DFT results

We ran r²SCAN on YGaAs₂ (space group Pmc2₁, #26) and found that its density is 4.83 g/cm³, its energy above competing phases is 349 meV/atom and its cohesive energy is 3.96 eV/atom.

We ran r²SCAN on Ca₂Cd₉Zn₈ (space group R3̄m, #166) and found that its density is 7.13 g/cm³, its cohesive energy is 1.44 eV/atom and its states at Fermi level is 0.341 per eV per atom.

We ran r2SCAN+rVV10 on HgGa₂Si₆Se₂ (space group P3̄m1, #164) and found that its density is 4.39 g/cm³, its energy above competing phases is 20 meV/atom and its cohesive energy is 3.96 eV/atom.

When W₃TeO₁₂ (space group R3̄, #148) is calculated with r2SCAN+U, the density is 7.20 g/cm³ and the energy above competing phases is 23 meV/atom.

When NiPtS₂ (space group Pmna, #53) is calculated with r2SCAN+rVV10, the density is 7.80 g/cm³, the energy above competing phases is 36 meV/atom and the cohesive energy is 4.77 eV/atom.

We ran r²SCAN on Nb2RhB2 (space group P4/mnc) and found that its density is 8.66 g/cm³, its energy above competing phases is 76 meV/atom, its cohesive energy is 6.83 eV/atom and its states at Fermi level is 0.63 per eV per atom.

We ran PBEsol on Nb₃CAs (space group Cmcm, #63) and found that its density is 8.37 g/cm³, its energy above competing phases is -10 meV/atom and its states at Fermi level is 0.49 per eV per atom.

When TlPb₂As₂ (space group R3̄m, #166) is calculated with rev-vdW-DF2, the density is 9.19 g/cm³ and the states at Fermi level is 0.451 per eV per atom.

We ran r2SCAN+rVV10 on AgAuHg (space group I4mm, #107) and found that its density is 15.13 g/cm³, its energy above competing phases is 63 meV/atom, its cohesive energy is 2.56 eV/atom and its states at Fermi level is 0.30 per eV per atom.

When Ge2TeI2 (space group R-3m) is calculated with r2SCAN+rVV10, the density is 5.51 g/cm³, the energy above competing phases is 34 meV/atom and the cohesive energy is 2.88 eV/atom.

When spinel Ni₃O₄ is calculated with r²SCAN, the density is 5.98 g/cm³, the cohesive energy is 4.74 eV/atom and the states at Fermi level is 0.448 per eV per atom.

We ran r2SCAN+U on Cs₃NiO₂(O₂) (space group P2₁/c, #14) and found that its density is 4.22 g/cm³.